Computed values

Eu₂CuH₆ [P3̄m1] / GGA-PBEsol / computed Eg 0.00 eV
Be₂Mg₅S₄Se₃ [R3m] / r²SCAN / reciprocal of the direction-averaged inverse hole effective mass 0.707 m_e
Cu₃AsSe₃ [R3c] / SevenNet-l3i5 (machine-learned potential) / formation energy per atom -0.07 eV atom⁻¹ [experiment: Cu3AsSe3 (phase not stated): formation enthalpy = -151.5 kJ/mol (298 K, EMF)]
WCrO₆, sheet / HSE / computed lowest direct bandgap 2.498 eV
BaCuTe₂ [P4/nmm], +1% biaxial strain in the (001) plane / HSE / density of states N(E) averaged over approximately EF ± 0.2 eV 0.190 states/eV per atom
RbK₂Cu₃Bi₂ [R3̄m] / PET-MAD-S 1.6 (machine-learned potential) / bulk modulus B0 21 GPa
C₈H₁₂S₄ [P1̄], at 1.5 GPa / TASK (remark: doubtful) / reciprocal of the direction-averaged inverse hole effective mass 2.232 m_e
Rb₂MgBr₂Cl₂ [I4/mmm] / GGA-PBEsol / ε(0) 7.0
Mg2TiSiN4 [Pm] / vdW-DF-cx / computed Eg 2.91 eV
TaW3S5Se3 [Cm], +2% biaxial strain in the (100) plane / rev-vdW-DF2 / mean atomic volume 19.9 Å3/atom
Pd₅NiGe₄ [Pm], -0.75% uniaxial strain along [100] / MACE-MPA-0 (machine-learned potential) / ΔE vs. the undeformed cell 0.068 meV/atom / uniaxial stress σ (positive in tension) -0.176 GPa
HfRh4In2Si [P4/mmm], -2% biaxial strain in the (001) plane / rVV10 / density of states N(E) averaged over approximately EF ± 0.2 eV 0.436 states/eV per atom
LaGa₂Si₂ [P3̄m1] / SevenNet-0 (machine-learned potential) / second-order elastic constant C11 89.82 GPa / second-order elastic constant C12 49.92 GPa / second-order elastic constant C13 58.10 GPa / second-order elastic constant C33 89.54 GPa / second-order elastic constant C44 -17.53 GPa
TiCo₅ [F4̄3m], +2.25% biaxial strain in the (001) plane / PBEsol+DMFT / computed Eg 0.00 eV
BaMoSe3 [Pm-3m] / r2SCAN-L / mean atomic volume 25.8 Å3/atom
NbW₃SSe₇ [P3m1], at 4.5 GPa / rev-vdW-DF2 / mean atomic volume 19.1 Å3/atom
Bi₅Sb₃O₁₄ [P1̄] / GW (G0W0 from PBEsol) / computed lowest direct bandgap 2.221 eV
ScNb₃Co₈ [R3m] / MACE-MPA-0 (machine-learned potential) / second-order elastic constant C44 60.13 GPa / Poisson's ratio νH in the Hill approximation 0.351 / longitudinal wave velocity of the polycrystalline aggregate 5.750 km s⁻¹ / isotropic aggregate VS 2.752 km s⁻¹ / θD from elastic constants 391.9 K
C₄H₆N₂Te₂Ge [Pmmn], at 1 GPa / HSE06+D3 / computed lowest direct bandgap 3.321 eV
Ag₂HfSe₃ [Cmc2₁] / MACE-MPA-0 (machine-learned potential) / Voigt–Reuss–Hill shear modulus 8.34 GPa / Young's modulus E in the Hill approximation 22.92 GPa / Poisson's ratio νH in the Hill approximation 0.374 / longitudinal wave velocity of the polycrystalline aggregate 2.604 km s⁻¹ / isotropic aggregate VS 1.167 km s⁻¹ / θD from elastic constants 128.3 K
Zr3TiSe8 [Cmmm] / GGA-PBEsol / lowest optical phonon frequency at Γ (imaginary shown as negative) 12.41 cm^-1
BaSe₂Mo₂O₁₁ [Cmc2₁] / r²SCAN / reciprocal of the direction-averaged inverse hole effective mass 3.657 m_e
Cu₂CdHfSe₄ [Aem2] / r²SCAN / computed Eg 0.34 eV
Ga₅N₂P₂As [C2], C2 order / GGA-PBEsol (remark: doubtful: it relaxed to a cell whose proportions differ from the given one's by over 8%) / mean atomic volume 16.5 Å3/atom